Computed values

[harmonic transition-state theory on RPBE//rev-vdW-DF2] reaction Ta((CH3)3CNH)(NH)* → Ta((CH3)3CNH)N* + H* on N-terminated ε-TaN(10-11): decadic logarithm of the forward rate coefficient in s⁻¹ at 200 °C = 8.7, decadic logarithm of the forward rate coefficient in s⁻¹ at 300 °C = 9.5, decadic logarithm of the forward rate coefficient in s⁻¹ at 400 °C = 10.1, base-10 logarithm of the per-site reverse rate constant in s⁻¹ at 300 °C and unit coverages = 4.9